DFT results

hydroxylated wurtzite ZnO(0001), with 5.6 bridging OH per nm², surface Zn atom (bonded to 4 O, and to F of the adsorbate; 1.1 Å below the adsorbate-free surface's top heavy atom) beside intact adsorbed ClF3, coverage 0.92 per nm² by HSE06 ΔSCF on r2SCAN+rVV10 geometries (remark: its lab check passed, but had no case like this; the slab has an unscreened polarization field; partly dissociated, with a bond stretched by over 18%; the slab's own field lowers the top's lines by roughly 0.2 eV against the substrate's; its calibration, in a metal, may not carry over; at best metastable, as a reacted form is lower; a bond of the surface opens) -> core-level Zn 2p3/2 binding energy (from the vacuum level of the adsorbate-free surface, calibrated to one measured line) 1024.37 eV
bare zinc-blende ZnS(110), surface Zn atom (bonded to 3 S, and to Cl of the adsorbate; 0.3 Å below the adsorbate-free surface's top heavy atom) beside intact adsorbed SiMe3Cl, coverage 0.82 per nm² by PBEsol ΔSCF on r2SCAN+rVV10 geometries (remark: its lab check passed, but had no case like this; its calibration, in a metal, may not carry over) -> core-level Zn 2p3/2 binding energy (from the vacuum level of the adsorbate-free surface, calibrated to one measured line) 1027.26 eV
bare Pt(111), Zn atom (in C2H5Zn; bonded to C, and to 3 Pt of the surface) of the adsorbed product of the step ZnEt2 → ZnEt* + Et*, coverage 0.94 per nm² by RPBE ΔSCF on r2SCAN+rVV10 geometries (remark: its lab check passed, but had no case like this; the program warned about the relaxation's electronic state; its calibration, in a metal, may not carry over; the product may have lower forms) -> core-level Zn 2p3/2 binding energy (from the Fermi level, calibrated to one measured line) 1020.67 eV